First-principles data

rhombohedral Ga6AlP3As4 (R3m), +1% (0001) biaxial strain
functional: SevenNet-l3i5 (machine-learned potential)
mean atomic volume: 22.8 Å³ per atom